DFT results

When an O atom (bonded to 1 In and 2 Ga; 2.08 Å from the defect) at an O vacancy (charge +2; the missing O was bonded to 2 In and 1 Ga; nearest metals Ga at 1.9 Å, In at 2.5 Å, In at 2.8 Å, In at 3.2 Å and In at 3.6 Å) in a-InGaO (In:Ga = 2:1) is calculated with DFT (r2SCAN) (remark: not checked against measurements; a learned potential made the glass; includes a lasting rearrangement of the glass; without the cell's charged background, about 0.2 eV higher per unit of positive charge; with the core hole its sign may differ), the initial-state chemical shift of the O 1s binding energy from its mean in the defect-free film is -0.01 eV and the change in the atom's initial-state O 1s binding energy on introducing the defect is 0.38 eV.
When C-site P impurity at the Lomer edge dislocation with Si core in SiC (silicon carbide) [F-43m] (Burgers vector 1/2⟨110⟩, line along ⟨110⟩, glide plane (001), core structure: 5/7 ring, one defect per 12.3 Å of line) is calculated with dielectric-dependent r2SCAN hybrid on r2SCAN geometries (remark: the same calculation in r2SCAN missed its lab check in Si; the crystal between the cell's cores is strongly sheared), the segregation energy to the dislocation for charge state +1, sign chosen so that positive means attraction is 3.27 eV.
When nitrogen diffusing interstitially in wurtzite beryllium oxide [P63mc] (path: the lowest for long-range travel, charge -1) is calculated with DFT (r2SCAN) (remark: a rival form or path lies close; not checked against measurements), the migration barrier at a hydrostatic volumetric strain of -1.5% is 1.676 eV, the migration barrier at a hydrostatic volumetric strain of +1.5% is 1.675 eV, the migration energy at +2% biaxial strain in the (001) plane is 1.415 eV, the activation energy for migration in the most favorable orientation, uniaxially stressed along [100] to -1% strain is 1.655 eV and the activation energy for migration in the most favorable orientation, uniaxially stressed along [100] to +1% strain is 1.591 eV.
When a free-standing (101) film of 8 cation layers cut from polar orthorhombic (Pca21) HfO2 (polar axis c, at -1.5% biaxial strain, with 1 × (OH⁻ added on the positive face and H⁺ added on the negative face) per 35 Å² cell) is calculated with PBEsol on r2SCAN+rVV10 geometries (remark: not checked against measurements; the bare film is only metastable), the reaction energy ΔE per +/− charge pair deposited on the surfaces of the adsorbate-free slab, with H2O as reactant (negative if downhill) is -3.610 eV.
When O trapped at a vacancy of Ti in Ti3SiC2 [P63/mmc] (the lowest of the inequivalent Ti sites, O next to 3 Ti, one Si atom moved from its own site to a site of Ti, including the vacancy's formation, O taken from O2 gas, removed Ti referred to the pure element) is calculated with RPBE on rescaled r2SCAN geometries (remark: not checked against measurements), the E_sol (no ZPE) is 1.19 eV and the energy of solution corrected for zero-point vibrations using r2SCAN frequencies is 1.22 eV.
We ran harmonic transition-state theory on rev-vdW-DF2 on the reaction MoO2(acac)2* → MoO2(acac)* + acac* on Mo(321) precovered with 1.2 acac per nm² (1.67 nm² cell, acac: acetylacetonate) (remark: this method missed its lab check on clean surfaces' barriers; the barrier may be far too high, as the path may not begin at the reactant's lowest pose; DFT didn't follow the whole path; may be too fast, as any rise to the separated fragments isn't counted) and found that its log10(k_f/s⁻¹) at 200 °C is 2.9, its log10(k_f/s⁻¹) at 300 °C is 4.6, its log10(k_f/s⁻¹) at 400 °C is 5.8 and its log10 of the reactive uptake coefficient at 300 °C, excluding site blocking by the layer is 0.0.
When an In atom (bonded to 5 O; to 6 O without the defect; 2.23 Å from the defect) at an O vacancy (charge 0; the missing O was bonded to 3 In; nearest metals In at 1.6 Å, In at 2.2 Å, In at 2.6 Å, In at 2.8 Å and Ga at 3.0 Å) in a-InGaO (In:Ga = 3:1) is calculated with DFT (r2SCAN) (remark: not checked against measurements; a learned potential made the glass; with the core hole its sign may differ), the initial-state chemical shift of the In 1s binding energy from its mean in the defect-free film is 0.00 eV and the change in the atom's initial-state In 1s binding energy on introducing the defect is 0.32 eV.
When diamond(100)-(2×1), with one H on each dimer atom, after replacing 15.8 H per nm² by F (1.01 nm² cell) is calculated with r2SCAN+rVV10 (remark: this method missed its lab check on level shifts), the vacuum potential energy step change from the unmodified surface, relative to the deep-slab potential is 4.16 eV.
When the gas-phase formation of MoH2(O)2 and BH2Cl from MoH(O)2Cl and BH3 via ligand exchange is calculated with ωB97X-D3(BJ), the ΔS of reaction at 1 bar and 298 K is 6.3 J/(mol K) and the ΔZPE of reaction is 0.9 kJ/mol.
We ran r2SCAN molecular dynamics on the recoil ejection of Si from the surface of SiO2 in the α-cristobalite phase with 4.9 F atoms per nm² on its (101) facet (kick along the outward normal to the Si atom, which has 4 Si-O bonds to the surface and lies 2.44 Å below the highest atom, 1.63 nm² cell at 0 K, one trajectory after a recoil of 32.23 eV) and found that its potential energy gain after 34.25 fs is 21.18 eV, its potential energy gain after 42.48 fs is 22.97 eV, its potential energy gain after 50.21 fs is 23.55 eV, its potential energy gain after 60.47 fs is 23.68 eV and its potential energy gain after 71.51 fs is 24.00 eV.
We ran r2SCAN+rVV10 on S-substituted polar orthorhombic HfO2 (Pca2_1) with S on 1.56% of the anion sites (stress-free, Hf32O63S cell, single domain, axis 1 the long one and 3 along the polarization as counted from fluorite) (remark: not checked against measurements) and found that its elastic constant C11 is 406 GPa, its elastic constant C22 is 404 GPa, its elastic constant C33 is 389 GPa, its elastic constant C23 is 132 GPa, its elastic constant C13 is 116 GPa and its elastic constant C12 is 160 GPa.
We ran DFT (r2SCAN) on Ni segregant at the O-terminated Ir(111)/SiO2(0001) coincidence interface (SiO2 as α-quartz) (one solute atom per 0.83 nm², matched at 13:4 surface cells, rotated by 13.9°, SiO2 strained by -0.4% and -0.4%) (remark: this method missed its lab check; an idealized interface, with no sites tried inside the SiO2; the partner has distorted; may depend strongly on the coverage; the fracture surfaces are metastable; the bare oxygen-rich face may have a lower form) and found that its change in Griffith work of interfacial separation per solute atom (Rice-Wang, negative if embrittling), solute on the iridium fracture surface is 0.99 eV and its work of separation with solute minus that without, per area (solute on the Ir side of the fracture) is 0.19 J/m2.
We ran PBE0-D3(BJ)/SMD//B3LYP-D4 with no outer waters and a literature proton hydration energy on the conversion of [MoO2(C2H3O2)(C2H4O2)(OH)(H2O)] to [MoO3(C2H3O2)(C2H4O2)]⁻ in water by H⁺ dissociation coupled with H2O elimination (ligand, in any protonation state: acetate) (remark: the same calculation in ωB97M-V/SMD missed its lab check; the method's mean absolute error on like measurements is 4.1 log units) and found that its acid dissociation constant (pKa) at 25 °C is -1.2.
We ran PBEsol on HSE06 geometries on zirconium-site osmium in m-zirconia (charge 0, spin 1, about C1 symmetry, nucleus: Os with 6 O at 1.92 to 2.15 Å, part of the defect and with the most spin) and found that its site spin magnetisation (Voronoi-cell integration) is 1.386 electrons.
We ran r2SCAN+rVV10 on a bilayer of H-WSeTe (Te-W-Se from the bottom) on H-WSeTe (Se-W-Te from the bottom) sliding from AbA BcB to AbA CaC stacking (sites lettered from the bottom, anions in capitals) (remark: not checked against measurements) and found that its formation energy of a shear domain wall within the FK model is 0.847 eV/nm, its tensile domain wall energy γ_DW from the Frenkel-Kontorova model is 1.316 eV/nm and its domain wall (DW) width (tensile type, Frenkel-Kontorova estimate) is 7.06 nm.
We ran r2SCAN+rVV10 on the reaction Si-H + CH3OH → Si-OCH3 + H2 of one molecule with one Si-H bond in hydrogenated amorphous silicon carbide (SiC:H) with 42% H (modelled as Si40C44H60) (at one 1.48 Å bond picked as typical, with the attacked Si bonded to 1 H, 1 C and 2 Si, and the leaving H to 1 Si, before the molecule comes) (remark: the glass is a bond-switching model) and found that its q_Bader(attacked Si) is 1.09 e and its Bader charge on the leaving H atom is -0.66 e.
When water attack on cluster-modeled SiO2 (Si(OSiH3)F2-OSiH3) with Si-O bond rupture in aqueous solution (4 further explicit waters, in pure water, an alternative to the lowest path found, associative path) is calculated with ωB97M-V/SMD//B3LYP-D4 (remark: this method missed its lab check), the ΔG‡ at 25 °C (maximum rise in G from the reactants or any prior minimum) is 52.0 kJ/mol.
When a vacancy of Te in zinc-blende CdTe [F-43m] (net spin 1 μB at charge +1 and 0 μB at charge 0) is calculated with DFT (r2SCAN) (remark: one charge is never the lowest (negative U); one vibration describes it poorly; from an extrapolated curve; such values missed their lab check), the Huang–Rhys S of the final charge state +1 after a vertical transition at the geometry of charge state 0 is 100.
When Al(N(CH3)2)(acac) adsorbed on Al/Ru-terminated RuAl(110) (acac: acetylacetonate) is calculated with rev-vdW-DF2, the Bader net charge Q_ads is 0.63 e, the work function change upon adsorption at one adsorbate per 1.77 nm² is -0.83 eV and the upper end of the adsorbate's harmonic vibrational spectrum is 3117 cm⁻¹.
We ran DD-r2SCAN on interstitial hydrogen paired with magnesium-site titanium in MgO (magnesium oxide) (in its lowest form at each charge) (remark: the supercell may bias an open shell's anisotropy; not checked against measurements) and found that its linear strain dependence of the formation energy under in-plane biaxial tension on (001), defect charge -1, Fermi level pinned at the valence band edge is -206 meV/%, its strain derivative of the defect formation energy for uniaxial stress along [110] (tensile strain positive), charge state -1, E_F at the VBM, minimum over defect orientations is -101 meV/% and its strain coefficient of the formation energy (tension positive) for uniaxial loading along [110] with free lateral relaxation, most positive over orientations, charge -1, Fermi level at E_V is -92 meV/%.
We ran DFT (r2SCAN) on Pd located at the Σ7 (0001) twist grain boundary of hcp Ru (one solute atom per 1.33 nm²) (remark: only its sign was checked against measurements) and found that its Rice-Wang change in work of separation per solute atom, solute at its most stable site on either fracture surface (negative if embrittling) is -0.41 eV and its change in work of separation per unit area (solute at its most stable site on either fracture surface) is -0.05 J/m2.
When a vacancy on the lanthanum sublattice paired with lanthanum-site germanium in hexagonal lanthanum oxide (charge -1, spin 1/2, about C1 symmetry, nucleus: Ge with 4 O at 1.76 to 1.79 Å, part of the defect, 3.37 Å from the atom with the most spin) is calculated with hybrid DFT (HSE06) (remark: this charge is never the stable one; the isotropic part lacks core polarization), the principal HFCC A(⁷³Ge), smallest in magnitude is 2.05 MHz, the germanium-73 hyperfine tensor eigenvalue with the middle absolute value is 2.31 MHz and the ⁷³Ge A-tensor eigenvalue of largest magnitude is 2.34 MHz.
We ran RPBE ΔSCF on r2SCAN+rVV10 geometries on a Cl atom (bonded to P; one of 3 alike) of intact adsorbed POCl3 on bare Cu(111) (coverage 1.14 per nm²) (remark: its lab check passed, but had no case like this; at best metastable, as a reacted form is lower) and found that its E_B(Cl 2p3/2) (E_F = 0, calibrated to one experimental line) is 200.32 eV.
When a Zn atom (neighbours O at 1.95, 1.95 and 2.03 Å; H at 1.63 Å; nearest metal Zn at 2.70 Å; 1.63 Å from the defect) at an O vacancy holding one H (charge +1; as H on metal; the missing O was bonded to 2 In and 2 Zn; nearest metals Zn at 1.9 Å, Zn at 2.0 Å, In at 2.2 Å, In at 2.4 Å and Ga at 3.3 Å) in amorphous 5:1:3 indium-gallium-zinc oxide is calculated with r2SCAN ΔSCF (remark: not checked against measurements; a learned potential made the glass; without the cell's charged background, about 0.2 eV higher per unit of positive charge), the ΔE_B(Zn 2p) with respect to the pristine-film Zn average is 0.55 eV.
When the reaction OC(O)CHC(O)O* + O* → OC(O)CC(O)O* + OH* on Pt(111) is calculated with optB88-vdW//rev-vdW-DF2 (remark: the same calculation in rev-vdW-DF2 missed its lab check), the E_a relative to separately adsorbed reactants is 1.58 eV.
We ran r2SCAN+rVV10 on (Zn, Ti)-codoped w-GaN with Zn on 16.7% and Ti on 16.7% of cation sites ((0001) film at 0% biaxial strain, one quasi-random Ga32Zn8Ti8N48 cell, uniform polarization reversal through the layered hexagonal structure) and found that its mean anion displacement relative to the cations is 1.258 Å and its effective charge per anion over the polarization reversal path is -2.98 e.
We ran optB88-vdW//rev-vdW-DF2 on the reaction Co(iPr-amd)2(g) + 2 SiH3CH3(g) → CoSi2(s) + 2 HiPr-amd(g) + C2H4(g) + 3 H2(g) (HiPr-amd: N,N'-diisopropylacetamidine, iPr-amd: N,N'-diisopropylacetamidinate) (remark: this method missed its lab check, putting depositions too far uphill) and found that its electronic energy change of the reaction, ΔE is -1.26 eV, its reaction Gibbs energy at 200 °C with all gaseous species at partial pressures of 1 bar is -3.17 eV, its reaction Gibbs energy at 300 °C with all gaseous species at partial pressures of 1 bar is -3.54 eV and its reaction Gibbs energy at 400 °C with all gaseous species at partial pressures of 1 bar is -3.92 eV.
We ran BEEF-vdW on rev-vdW-DF2 geometries on an ordered monolayer of the alcohol C8H18O (R-OH → RO* + H*, R = octyl, H* on a surface anion) on pristine (010) surface of β-Ga2O3 (remark: this kind of calculation missed its lab check; at one density or more, includes a rearrangement of the surface) and found that its grafting density giving the lowest per-molecule energy (of 1.46, 2.91 and 4.37) is 1.46 molecules/nm².
When the reaction Al(CH3)2* + H* → AlCH3* + CH4(g) (elimination from an adsorbed fragment; the group's CH3 leaves with the other site's H) at two bonded surface atoms (Ga-H and N-Al(CH3)2) on otherwise clean GaN(10-10) (1.32 nm² cell) is calculated with r2SCAN+rVV10 (remark: not checked against measurements; the initial surface has a lower form; the surface rearranged as it relaxed), the reaction energy including product desorption is 1.02 eV and the E_rxn, adsorbed final state, no desorption is 0.74 eV.
We ran r2SCAN+rVV10 on a shorted capacitor of polar (Pca21) Hf0.5Zr0.5O2 (001) between Mo(110) electrodes (8 cation planes thick, ordered alloy, bcc Mo strained to fit the film, abrupt single-domain model, polarization counted from cubic fluorite, with Ta in place of the metal of the electrode's first plane at its top interface, polarized toward the top interface, at the interface that the polarization points away from) (remark: not checked against measurements) and found that its d_int (last cation plane of the film to first plane of the electrode) is 2.78 Å, its buckling of the interfacial electrode plane is 0.29 Å, its areal Bader charge density of the nearer half of the electrode is 2.94 e/nm², its average Bader charge of the film's outermost O atoms is -1.24 e and its maximum vertical offset Δz of the film's O from its outermost cations (positive toward the electrode) is 1.47 Å.
When aluminum-site titanium in AlN (aluminum nitride) (charge -1, spin 1, about C3v symmetry) is calculated with hybrid DFT (HSE06), the total spin-up minus spin-down population of the Al atoms is 0.17 electrons, the total spin-up minus spin-down population of the N atoms is 0.23 electrons and the total spin-up minus spin-down population of the Ti atoms is 1.60 electrons.
When the reaction Ga* + F* + NH3(g) → Ga(NH2)* + HF(g) at a top Ga atom (originally bonded to 5 F) on GaF3(01-12) at its fivefold site (2.01 nm² cell) is calculated with rev-vdW-DF2//r2SCAN+rVV10 (remark: not checked against measurements), the ligand-uptake reaction energy is -0.48 eV.